At the PBE level, ZrTaC (R3m) shows a density of states within about 0.2 eV of the Fermi level of 0.624 states/eV per atom and a mean Fermi velocity of 4.073 10⁵ m/s.

According to WC+SOC, Ag$_3$Cu$_3$Sn$_2$ (Pmm2) has a density of states within about 0.2 eV of the Fermi level of 0.276 states/eV per atom.

According to PBEsol, LiAlPI (R3m) (remark: doubtful) has a density of states within about 0.2 eV of the Fermi level of 0.207 states/eV per atom.

According to RPBE, TiWN (P3m1) has a density of states within about 0.2 eV of the Fermi level of 0.440 states/eV per atom and a mean Fermi velocity of 5.137 10⁵ m/s.

According to SCAN, ZrBrCl (P4/nmm) has a density of states within about 0.2 eV of the Fermi level of 1.556 states/eV per atom.

At the RPBE level, LuCu$_2$In (Fm$\bar{3}$m) (lattice parameters set to LuAu$_2$In values) shows a density of states within about 0.2 eV of the Fermi level of 0.422 states/eV per atom and a mean Fermi velocity of 7.197 10⁵ m/s.

According to PBE, an isolated sheet of VSnS$_2$Se$_2$ (uniaxial strain of -0.75% in the sheet plane, transverse to the shortest primitive vector) has a density of states within about 0.2 eV of the Fermi level of 0.509 states/eV per atom, a spin polarisation near the Fermi level of 61.34 %, a largest spin moment on one atom of 0.922 μB, an energy relative to the unstrained cell of 0.519 meV/atom and a uniaxial stress, positive in tension of -0.478 N/m.

According to PBE, ScMg$_2$TaS$_6$ (Fm$\bar{3}$m) has a density of states within about 0.2 eV of the Fermi level of 0.378 states/eV per atom.

According to PBEsol, K$_4$PtNi (R$\bar{3}$m) (remark: doubtful) has a density of states within about 0.2 eV of the Fermi level of 0.725 states/eV per atom.

At the PBE+SOC level, YRu$_3$SnSi (P$\bar{6}$m2) shows a density of states within about 0.2 eV of the Fermi level of 0.938 states/eV per atom and a largest spin moment on one atom of 0.152 μB.

According to SCAN, WMo$_2$ (P$\bar{3}$m1) ((0001) biaxial strain, ε = +0.5%) has a density of states within about 0.2 eV of the Fermi level of 0.502 states/eV per atom, a mean Fermi velocity of 8.100 10⁵ m/s, an energy relative to the unstrained cell of 1.043 meV/atom and a mean in-plane stress, positive in tension of 2.283 GPa.

According to PBE, Zr$_3$VC$_4$ (Pm$\bar{3}$m) ((110) biaxial strain, ε = -1%) has a density of states within about 0.2 eV of the Fermi level of 0.345 states/eV per atom.